DFT results

## near-interfacial V_O in an amorphous HfO2/In3GaZn2O8 bilayer, both layers amorphous, 1.4 Å into the amorphous HfO2 from interface 2, total charge +2, reaction: H in the O vacancy + H on a nearby anion → the vacancy + H2
HSE06 + transition-state theory with a kT/h prefactor results
remark: one path at one site in one model; the H2 is bound to the site; an end point may not be fully relaxed; may include a change elsewhere in the stack; the path dips below its start; not checked against measurements
log10 of the zero-point-corrected forward rate per second (at 125 °C): -3.5
log10 of the zero-point-corrected forward rate per second (at 400 °C): 3.4

## near-interface Ge dangling-bond defect backed by one Ge and two Si at SiO2 on relaxed Si0.5Ge0.5(001), 0.9 Å into the Si0.5Ge0.5 from interface 1, total charge +1, reaction: Ge-H + H in a bond of the channel → bare Ge + H2
r2SCAN + transition-state theory with a kT/h prefactor results
remark: one path at one site in one model; the same calculation in HSE06 missed its lab check
log10 of the zero-point-corrected forward rate per second (at 125 °C): 2.5
log10 of the zero-point-corrected forward rate per second (at 400 °C): 7.0

## host Si-O bond close to the interface of an amorphous La2O3 film on amorphous SiO2, 2.7 Å into the amorphous SiO2 from interface 1, total charge 0, reaction: Si-O + a free H atom → Si• + H-O
HSE06 + transition-state theory with a kT/h prefactor results
remark: one path at one site in one model; an end point may not be fully relaxed; may include a change elsewhere in the stack; more than one step, with one saddle converged; not checked against measurements
log10 of the zero-point-corrected forward rate per second (at 125 °C): 9.6
log10 of the zero-point-corrected forward rate per second (at 400 °C): 11.2

## SiO2 on a Si(001) substrate (model #2), Si dangling bond (backed by three Si, a centre of the Pb family) near the interface, 1.2 Å into the Si from interface 2, total charge 0, reaction: Si-H + H′2 → Si-H′ + HH′
r2SCAN+rVV10 + transition-state theory with a kT/h prefactor results
remark: one path at one site in one model; the reactants have a lower arrangement; the same calculation in HSE06 missed its lab check
log10 of the zero-point-corrected forward rate per second (at 125 °C): -16.1
log10 of the zero-point-corrected forward rate per second (at 400 °C): -4.0